Computed values

Task: estimate the r²SCAN result for the aluminum 2p core state in tetragonal ordered In₀.₅Al₀.₅P in I4̄2d, tetragonal (reference: aluminium, in space group 225).
Answer: binding energy EB (E_VBM = 0) 72.50 eV, core-level shift -0.20 eV, initial-state component of the XPS chemical shift -0.97 eV and core-hole screening contribution to the binding energy shift 0.78 eV

Q: What does HSE06 give for the potassium 2p3/2 core state in rhombohedral KPO₂NH in R3̄, rhombohedral?
A: The binding energy EB (E_VBM = 0) is 289.26 eV.

Q: What does r²SCAN give for the gallium 2p core state in monoclinic ordered In₀.₁₂₅Ga₀.₈₇₅N in Cm, monoclinic (reference: gallium, in space group 64)?
A: The binding energy EB (E_VBM = 0) is 1115.68 eV, the core-level shift is -0.72 eV, the initial-state component of the XPS chemical shift is -2.16 eV and the core-hole screening contribution to the binding energy shift is 1.44 eV.

Q: What does HSE06 give for the tellurium 3d5/2 core state in orthorhombic Ca₄AsNTe in Cmcm, orthorhombic?
A: The binding energy EB (E_VBM = 0) is 569.83 eV.

Q: What does HSE06 give for the Y 3d5/2 core level of pyrochlore Y2Ge2O7 in Fd-3m?
A: The binding energy EB (E_VBM = 0) is 153.25 eV.

Task: estimate the r²SCAN result for the phosphorus 2p core state in CdGeP₂ chalcopyrite (reference: CoP, in space group 62).
Answer: binding energy EB (E_VBM = 0) 128.08 eV, core-level shift -1.42 eV, initial-state component of the XPS chemical shift -1.75 eV and core-hole screening contribution to the binding energy shift 0.33 eV

Task: estimate the HSE06 result for the strontium 3d5/2 core state in monoclinic Ti₆Sr₂O₁₃ in C2/m, monoclinic.
Answer: binding energy EB (E_VBM = 0) 133.22 eV

Q: What does r²SCAN give for the nitrogen 1s core state in rhombohedral Lu₂C₃N₆ in R3̄c, rhombohedral (reference: TiN, in space group 225)?
A: The binding energy EB (E_VBM = 0) is 396.29 eV, the core-level shift is -0.88 eV, the initial-state component of the XPS chemical shift is -2.82 eV and the core-hole screening contribution to the binding energy shift is 1.94 eV.